DFT results

Q: What does hybrid DFT (HSE06) give for the Ra$_{2}$PbTeO$_{6}$(110) surface [Fm-3m, cubic] (12.3 Å slab)?
A: The mean distance to the nearest neighbour is 2.129 Å, the distance between the film's outermost nuclei is 11.27 Å and the shortest distance between two atoms is 1.868 Å.

Q: What does hybrid DFT (HSE06) give for the neutral Cu vacancy in AgCuHgGeSe$_{4}$ [I-4, tetragonal] (supercell of 32 atoms)?
A: The computed widest gap near the Fermi level is 0.610 eV and the computed gap between filled and empty levels is 0.000 eV.

Q: What does DFT (LDA) give for the (110) surface of NiCuAl [I4mm] (10.3 Å film)?
A: The computed band gap is 0.0 eV.

Task: estimate the PET-OMat-S (machine-learned potential) result for Fe2Co5Pd5 [C2/m].
Answer: volume 13 Å³/atom

Task: estimate the DD-RSH-CAM result for Re substituting for Ge (site 2 of 2) in Ge3N4 [P31c] (1 in 12).
Answer: computed widest gap near the Fermi level 2.451 eV, computed gap between filled and empty levels 2.451 eV, net spin moment of the cell 1 μB and largest spin moment on one atom 0.844 μB

Q: What does SevenNet-l3i5 (machine-learned potential) give for a (101) slab of NbV$_{4}$Mn$_{5}$ intermetallic [P4/mmm, tetragonal] (11.3 Å slab)?
A: The surface energy is 2.8 J/m2.

Q: What does optB88-vdW give for Mg at the Nb position in A15 Nb$_{3}$Te (1/24 substitution)?
A: The density of states within about 0.4 eV of the Fermi level is 0.590 states/eV per atom.

Task: estimate the DFT (PBEsol) result for the neutral Ga vacancy in GaN (gallium nitride) [P4$_{2}$/mnm, tetragonal] (supercell of 32 atoms, under gallium-rich conditions).
Answer: formation energy 7.5 eV

Q: What does r2SCAN+SOC give for the neutral Pd vacancy in Hf$_{4}$PdCu intermetallic [P4/mmm, tetragonal] (supercell of 54 atoms)?
A: The density of states within about 0.4 eV of the Fermi level is 0.640 states/eV per atom.

Q: What does vdW-DF3-opt1 give for a (100) slab of BaZrIr intermetallic [P4/nmm, tetragonal] (14.0 Å slab)?
A: The density of states within about 0.2 eV of the Fermi level is 1.116 states/eV per atom.

Q: What does vdW-DF2 give for the (010) surface of NiCu2Sn4 [C2/m] (4.1 Å film)?
A: The density of states within about 0.2 eV of the Fermi level is 0.530 states/eV per atom.

Q: What does mBEEF give for V$_{2}$Mo$_{2}$C$_{3}$ (vanadium molybdenum carbide) [C2/m, monoclinic]?
A: The density of states within about 0.2 eV of the Fermi level is 0.499 states/eV per atom.